Simulation summary

[r2SCAN+rVV10] Laves phase RbBi2: mean Bader atomic volume of rubidium = 28.8 Å^3, mean Bader atomic volume of bismuth = 40.1 Å^3
[r2SCAN+U] CoPtRuO6 [P-31c]: ρλ figure of merit along the worst transport axis = 41.4 ×10⁻¹⁶ Ω m², transport spin polarisation = -44 %